Simulation summary

| formula | space group | system | method | frequency below which phonons contribute 50% of κL in 100 nm grains [cm^-1] | frequency below which phonons contribute 90% of κL in 100 nm grains [cm^-1] |
|---|---|---|---|---|---|
| TiAl3-type Pd3In | I4/mmm | at 300 K | DFT (r2SCAN) | 99 | 151 |
| Sb3O4F | P21/c | at 300 K | DFT (r2SCAN) | 35 | 220 |
| La2Te4O11 | C2/c | at 600 K | DFT (r2SCAN) | 43 | 282 |
| V8C7 | P4332 | at 300 K | DFT (r2SCAN) | 141 | 234 |